PBE0-D3(BJ) on r2SCAN+rVV10 geometries predicts that the reaction Nb-O + H2S → Nb-SH + H-O of one molecule with one Nb-O bond in amorphous Nb2O5 network (attack on the Nb of an NbO5 unit at one 3.39 Å bond chosen for a low saddle point, leaving O shared by 2 Nb at 113° and 134° to that bond) (remark: a learned potential made the glass; the attacked bond doesn't fully break) has a calculated product-state energy gap of the cell at the Gamma point of 3.87 eV. rev-vdW-DF2 gives the reaction Hf(MeCp)(NH3)* → Hf(NH3)* + (MeCp)* on Hf/N-terminated HfN(100) (remark: this method missed its lab check; the saddle has no imaginary mode on a rigid slab; DFT didn't follow the whole path) an activation energy from the adsorbed reactant of 1.30 eV. PBEsol with a finer k-mesh on r2SCAN+rVV10 geometries gives a zero-bias MIM junction of FE HfO2(001) (Pca2_1) with Mo(110) on both sides (8 cation planes thick, bcc Mo strained to fit the film, abrupt single-domain model, polarization counted from cubic fluorite, with 1/2 O removed and 1/2 N added for each outermost cation at its top interface, at the bottom electrode) (remark: the same calculation in r2SCAN+rVV10 missed its lab check; includes any change in the interface's bonding) an n-type Schottky barrier for P away from the electrode relative to P toward it of -0.52 eV. r2SCAN-D4//ωB97X-D3(BJ) gives the gas-phase ligand exchange RuHCl(CO)3 + AlH3 → RuH2(CO)3 + AlH2Cl (remark: not checked against measurements) a ΔrH(298 K) of -74.6 kJ/mol. TASK predicts that the B_Si point defect near the Si3N4/Si(001) interface (0.7 angstroms inside the silicon from interface 1) (remark: one site in one model; shallow levels aren't counted; includes a wider rearrangement of the stack) has an energetically favored charge state with EF at the VBM of silicon of 1 e and a most stable charge state for a Fermi level at the Si conduction-band edge of -1 e. DLPNO-CCSD(T)/CBS//B3LYP-D4 plus ωB97M-V/SMD solvation predicts that the aqueous reaction H2O2 + H12OSi6 (SMILES O[SiH]1[SiH2][SiH2][SiH2][SiH2][SiH2]1) → H2O + H12O2Si6 (SMILES O[SiH]1O[SiH2][SiH2][SiH2][SiH2][SiH2]1) (undissociated solutes at 1 mol L⁻¹ in pure water, no explicit solvent molecules) (remark: checked against only a few measurements) has a Gibbs free energy of reaction at 25 °C of -521.2 kJ/mol. RPBE ΔSCF on r2SCAN+rVV10 geometries predicts that a Cl atom (in Cl4Ta; bonded to Ta; one of 2 alike) of reacted TaCl5 (split into Cl4Ta (on Mo and O) and Cl (on Mo)) on Mo(110), with half a layer of O in threefold hollows (2×1) (coverage 0.89 per nm²) (remark: not checked against measurements; other products may be lower) has a ΔEB(Cl 2p3/2) + Φ(adsorbate-free surface), relative to the average over 5 Cl bonded to Ta in gaseous TaCl5 of -2.48 eV. r2SCAN with HSE06 band edges predicts that Fe on Dy's site in Dy2O3 (Ia-3) (on the 8a site with 6 O neighbours at a mean 2.28 Å, with the pure elements as reservoirs) (remark: the guest's 4f shell is frozen; not checked against measurements) has a midgap formation energy of 6.36 eV and an equilibrium charge state for a mid-gap Fermi level of 0.00 e. one-shot HSE06 on r2SCAN+rVV10 orbitals and geometries gives an isolated slab with 6 metal-atom layers built from bulk P21/c ZrO2 in the (-111) orientation (2x1 cell, bare film, Al-doped at 2 Zr sites with 1 O vacancy, cell area 89 Å², dopants in the 2nd cation layer) (remark: the same calculation in r2SCAN+rVV10 missed its lab check) an energy of segregation from the centre of the film (negative if exothermic) of -0.195 eV per Al. rev-vdW-DF2 gives SiH4 on CH3O-covered, Si-terminated NbSi2(10-12) (CH3O coverage 7.8 nm⁻²) (slab cell with a surface area of 1.53 nm²) (remark: the surface itself rearranges; an adsorbed state may be short-lived; it may split as it lands) a net Bader charge of the adsorbate of 0.01 e, a Δφ on adsorption of 0.03 eV and an ω_max of the adsorbate (harmonic) of 2183 cm^-1. DFT (r2SCAN) predicts that an In atom (bonded to 5 O; 2.65 Å from the defect) at an O vacancy with one H 2.8 Å away (charge -1; as H on metal; the missing O was bonded to 2 Ga and 2 Zn; the metals nearest to the vacant site are Ga at 1.5 Å, Ga at 1.6 Å, Zn at 2.5 Å, Zn at 2.8 Å and Ga at 3.6 Å) in a-InGaZnO4 at a low density of 5.24 g/cm³ (remark: such values missed their lab check, which had only other elements; a learned potential made the glass; metals trap two of the electrons, and in HSE06 such forms are almost never as stable as charge +1) has a ¹¹⁵In C_Q of 220 MHz and an electric-field-gradient (EFG) asymmetry η of 0.59. LAK on r2SCAN geometries gives a Ga atom (bonded to 4 O; 3.86 Å from the defect) at an O vacancy holding one H (charge +1; as H on metal; the missing O was bonded to 4 Zn; nearest metals Zn at 2.0 Å, Zn at 2.0 Å, Zn at 2.9 Å, Zn at 2.9 Å and Zn at 3.3 Å) in amorphous mixed oxide of indium, gallium and zinc in the atomic proportions 1:3:6 (remark: such values missed their lab check; a learned potential made the glass) a C_Q(⁷¹Ga) of -15.4 MHz.